Simulation summary

At the DFT-LDA level, a (100) slab of Ag2CuSn (space group Pmn2_1) (6.9 Å film) shows a work function φ of 4.85 eV.

According to DFT-LDA, a (11-20) slab of ordered In0.4Ga0.6As0.8Sb0.2 (space group R3m) (8.4 Å film) (remark: doubtful: it includes the strain energy of another functional's geometry) has a surface energy of 0.63 J m⁻².

At the DFT (PBEsol) level, a (110) slab of CoNiPdPt (space group P4mm) (3.8 Å film) shows a mean density of states in a window of roughly ±0.2 eV centred on EF of 1.564 states/eV per atom, a spin polarization P close to the Fermi level of -73.56 % and a maximum spin magnetic moment on a single atom of 2.027 μB.

At the EAM (force field) level, PdPt (space group C2/m) shows a cell volume per atom of 14.7 Å3/atom.